Computed values

With r2SCAN+rVV10, we obtain for praseodymium bromide (Pr2Br5) in P2_1/m a K_0 of 29 GPa.
With DFT-r2SCAN, we obtain for LaNi2GeN in Cmcm a K_0 of 148 GPa.
Calculations on intermetallic Sc2Cu4Ga3Al in P-4m2 with DFT-r2SCAN yield a K_0 of 109 GPa.
With DFT-r2SCAN, we obtain for Sr2Cu3 in Cmcm a K_0 of 33 GPa.
Calculations on Ti2Ni2Cu2GaAl in P-4m2 with DFT-r2SCAN yield a K_0 of 167 GPa.
With DFT-r2SCAN, we obtain for copper gold fluoride (Cu2AuF6) in P-1 a K_0 of 30 GPa.
Calculations on Hf3TaAl8 in R3m with DFT-r2SCAN yield a K_0 of 135 GPa.
Calculations on Cs2LiAsO4 in Cmc21 with DFT-r2SCAN yield a K_0 of 34 GPa.
With r2SCAN+rVV10, we obtain for potassium selenide (KSe3) in C2 a K_0 of 14 GPa.
With r2SCAN+U+rVV10, we obtain for vacancy-ordered double perovskite Cs2WCl6 in Fm-3m a K_0 of 16 GPa.
Calculations on MgVPd4 in P4/mmm with DFT-r2SCAN yield a K_0 of 147 GPa.
With r2SCAN+rVV10, we obtain for strontium tin antimonide (SrSn2Sb2) in R-3m a K_0 of 41 GPa.